MACE-MPA-0 (machine-learned potential) gives Na2H2BiI [Pm] (remark: doubtful: it relaxed to a cell whose proportions differ from the given one's by over 8%) a frequency of the lowest Γ-point optical mode (negative values denote imaginary frequencies) of -731.9 cm⁻¹.
r2SCAN+D3(BJ)-ATM gives La4N2O3 [Pnnm, #58] a frequency of the lowest Γ-point optical mode (negative values denote imaginary frequencies) of 26.32 cm⁻¹.
MACE-MPA-0 (machine-learned potential) predicts that La2TiScO6 [P4/mmm, #123] has a frequency of the lowest Γ-point optical mode (negative values denote imaginary frequencies) of -113.9 cm⁻¹.
PET-OMAD-S (machine-learned potential) predicts that Ga3AlN3Sb [P3m1, #156] has a frequency of the lowest Γ-point optical mode (negative values denote imaginary frequencies) of 25.39 cm⁻¹.
r²SCAN predicts that WO3 [Cmcm] has a frequency of the lowest Γ-point optical mode (negative values denote imaginary frequencies) of 71.44 cm⁻¹.
PET-OMAD-S (machine-learned potential) gives hcp Pd [P63/mmc] (+2% biaxial strain in the (10-10) plane) a frequency of the lowest Γ-point optical mode (negative values denote imaginary frequencies) of 64.56 cm⁻¹.
PET-MAD-S 1.6 (machine-learned potential) gives CsO [Immm] (at 1 GPa) a frequency of the lowest Γ-point optical mode (negative values denote imaginary frequencies) of 73.83 cm⁻¹.
GGA-PBE predicts that PbSnSSe [P4/mmm] (-1% uniaxial strain along [110]) has a frequency of the lowest Γ-point optical mode (negative values denote imaginary frequencies) of -103.2 cm⁻¹.
MS2 gives a free-standing 2D crystal of MoS2 (molybdenum disulphide) (on the lattice of MoSe2) a frequency of the lowest Γ-point optical mode (negative values denote imaginary frequencies) of 274.6 cm⁻¹.
SevenNet-l3i5 (machine-learned potential) predicts that InBiOTe [P4/nmm, #129] has a frequency of the lowest Γ-point optical mode (negative values denote imaginary frequencies) of -51.06 cm⁻¹.
MACE-MPA-0+D3(BJ) (machine-learned potential) gives Cu4In3ScO8 [C2/m, #12] a frequency of the lowest Γ-point optical mode (negative values denote imaginary frequencies) of 57.09 cm⁻¹.
PET-OMat-S (machine-learned potential) gives ZrGa2-type TiAl2 (-1.2% uniaxial strain along [100]) a frequency of the lowest Γ-point optical mode (negative values denote imaginary frequencies) of 209.8 cm⁻¹.
r²SCAN gives ScVMo2 [P2/m] (+3% biaxial strain in the (010) plane) a frequency of the lowest Γ-point optical mode (negative values denote imaginary frequencies) of 108.2 cm⁻¹.
GGA-PBE predicts that Pb3Si [P3m1, #156] has a frequency of the lowest Γ-point optical mode (negative values denote imaginary frequencies) of 11.00 cm⁻¹.
GGA-PBE predicts that SnTi2O6 [C222, #21] has a frequency of the lowest Γ-point optical mode (negative values denote imaginary frequencies) of -33.17 cm⁻¹ and an orientationally averaged electronic relative permittivity ε_r,∞ of 3.183.
GGA-PBEsol predicts that ordered Mg0.5Zn0.5Te [Pmn21, #31] has a frequency of the lowest Γ-point optical mode (negative values denote imaginary frequencies) of 36.09 cm⁻¹.